First-principles data

Calculations on interstitial C diffusion in fcc Ni (path: the lowest for long-range travel) with PBEsol (remark: the same calculation in RPBE missed its lab check) yield a lowest eigenvalue of the saddle-point elastic dipole tensor relative to the orientation-averaged ground state (positive for lattice expansion) of 2.9 eV, an intermediate principal component of the activation elastic dipole, saddle point minus orientation-averaged ground state (positive if it expands the crystal) of 4.1 eV and a highest principal value of the activation elastic dipole tensor (saddle point minus orientation-averaged ground state, positive for expansion) of 4.1 eV.
Calculations on a slab model of the orthorhombic Pca21 HfO2 (101) surface (free-standing, 8 cation layers) (polar axis along c, each face with 1 extra O in peroxide form per 36 Å² surface cell) with one-shot HSE06 on r2SCAN+rVV10 orbitals and geometries (remark: not checked against measurements; it may have no barrier to the lower form; only metastable; the k-mesh can miss a band edge) yield an ionization potential (IP) on the positive-polarization side of 4.85 eV and an electron affinity (positive polarization face) of 1.58 eV.
Calculations on a Ca atom occupying a Ga lattice site in monoclinic Ga2O3 (charge +1, spin 1, on the Ga site with 6 O at a mean 2.00 Å, about C1 symmetry, nucleus: Ga with 4 O at 1.81 to 1.88 Å, 4.99 Å from the atom with the most spin) with HSE06 (remark: the isotropic part lacks core polarization) yield a ⁶⁹Ga principal hyperfine coupling constant (smallest in magnitude) of -27.4 MHz, a ⁶⁹Ga principal hyperfine coupling constant (second largest in magnitude) of -27.7 MHz and a ⁶⁹Ga A-tensor eigenvalue of largest magnitude of -28.7 MHz.
Calculations on Ge(111)–H (one H per surface Ge) after uptake of 2.4 O per nm² (lateral cell area of 1.25 nm²) with r2SCAN+rVV10 yield a broken back-bond count per simulation cell of 0.
Calculations on a surface Cu atom (bonded to 8 Cu, and to C and Co of the adsorbate; level with the adsorbate-free surface's top heavy atom) beside the adsorbed product of the step CoCp(CO)2 → Co(C5H5)(CO)* + CO* on clean Cu(100) surface (0.99 nm⁻² coverage) with RPBE ΔSCF on r2SCAN+rVV10 geometries (remark: its lab check passed, but had no case like this; the product may have lower forms) yield a Cu 2p3/2 BE (vs. EF, one-point calibration to experiment) of 932.91 eV and a Cu 2p3/2 BE shift from the substrate signal of 0.10 eV.
Calculations on (Zn, W)-codoped w-GaN with Zn on 12.5% and W on 4.17% of cation sites (stress-free, one Ga40Zn6W2N48 SQS, most favourable unconstrained ferroelectric reversal path identified in a cell of 48 f.u.) with r2SCAN (remark: not checked against measurements) yield a polarization switching barrier of 99.1 meV per formula unit.
With PBEsol ΔSCF on r2SCAN+rVV10 geometries, we obtain for an N atom (in C9H24HfN3; bonded to 2 C and Hf, and to Al of the surface; one of 2 alike) of the adsorbed product of the step O-H* + Hf(NEtMe)4 → O-Hf(NEtMe)3* + HNEtMe on chlorinated α-Al2O3(0001) surface with 5.1 nm⁻² terminal Cl and 5.1 nm⁻² bridging OH (0.73 nm⁻² coverage) (remark: its lab check passed, but had no case like this; the product may have lower forms) a binding energy Eb of the nitrogen 1s level with respect to the vacuum level of the surface without adsorbates (calibrated to one measured line) of 405.31 eV.
Calculations on the aqueous half-reaction [WO2F(OH)2(H2O)]⁻ + H⁺ + e⁻ ⇌ [WOF(OH)3]⁻ + H2O with r2SCAN-D4/SMD//B3LYP-D4 with 12 explicit outer waters (remark: the method's mean absolute error on like measurements is 0.30 V) yield an E°_red (vs. SHE) of -0.98 V.
Calculations on AlMe2(OiPr) adsorbed on bare wurtzite ZnO(10-10) (molecularly adsorbed at 0.75 per nm²) with rev-vdW-DF2//r2SCAN+rVV10 (remark: not checked against measurements; counts from the monomer, though the vapour can be largely dimers) yield an adsorption energy E_ads (negative = exothermic) of -2.80 eV.
Calculations on the reaction H2 → H* + H* (dissociative adsorption) on pristine RuO2(110) surface (1.18 nm² slab cell) with RPBE//r2SCAN+rVV10 (remark: r2SCAN+rVV10 missed its lab check on barriers; its electronic state is in doubt; r2SCAN+rVV10's magnetism here may be an artefact) yield a ΔE‡ (from the adsorbed state) of 0.40 eV, a ΔE‡ measured from the infinitely separated reactants of 0.22 eV and an activation energy of the reverse reaction of 0.88 eV.
With HSE06, we obtain for W on Ti's site in tetragonal SrTiO3 (space group I4/mcm) (net spin 0 μB at charge +2 and 1 μB at charge +1) (remark: depends on the cell's size; may include a distortion of the host itself) an ε(2+/1+) − Ev of 3.30 eV and an Ec − ε(2+/1+) of 0.06 eV.
With r2SCAN+rVV10, we obtain for free-standing defect-free H-phase WSe2 monolayer with one Mn adatom, at 4% biaxial tensile strain (at its landing site) (remark: the spin state depends on the k-mesh) a μ_Mn (Hirshfeld) of 5.40 Bohr magnetons and a N↑ − N↓ of 5 Bohr magnetons.